Simulation summary

## Na2CaBr4 (#139)
r2SCAN+rVV10 results
bulk modulus: 23 GPa

## Y5Ge4Se14 (P1)
r2SCAN+rVV10 results
bulk modulus: 48 GPa